Simulation summary

When Pd2Cu5Ag2 in #12 is calculated with r2SCAN, the volume per atom is 14 Å³ per atom.
When Sr2TeSe in R-3m is calculated with r²SCAN+rVV10, the band gap pressure coefficient is -62.9 meV/GPa, the calculated change in band gap per unit volumetric strain is 2.59 eV, the calculated derivative of the smallest direct gap with respect to ln V is 1.87 eV and the B is 41.1 GPa.
We ran r²SCAN+rVV10 on Rb2YBiS4 in #10 and found that its Vzz at the Y nucleus is 2.33 ×10²¹ V/m², its ηQ(Y) is 0.08, its Vzz at the Bi nucleus is 3.37 ×10²¹ V/m², its ηQ(Bi) is 0.17, its unsigned quadrupole coupling constant (QCC) of Bi is 34.4 MHz and its maximum bismuth nuclear quadrupole resonance (NQR) frequency is 5.71 MHz.
We ran r2SCAN on Rh5Pt3 in #65 and found that its real dielectric function ε1(633 nm) is -31 and its ε2 at 633 nm is 28.